Calculated properties

Compound & Symmetry & System & Method & Result \\
\hline
Sn3Se4 & R-3m & neutral O interstitial, 28-atom cell, Se-rich & rVV10 & defect formation energy -0.63 eV \\
IrRh$_{2}$Pt intermetallic & P4/mmm, no. 123 & Mn on the Rh site, 1 out of 16 & r2SCAN & lattice constant a 2.714 Å; lattice constant c 7.723 Å; mean distance from the doped site to its 12 nearest neighbours 2.714 Å; change in volume per atom -0.002 % \\
LTO CuLa$_{2}$O$_{4}$ & - & Sc on the La site, 1 out of 8 & r2SCAN & substitution energy 0.74 eV \\
tetragonal NdRu2Ge2 & I4/mmm, no. 139 & (1 0 0) facet, 8.4 Å thick film & vdW-DF2 & density of states within about 0.2 eV of the Fermi level 0.876 states/eV per atom \\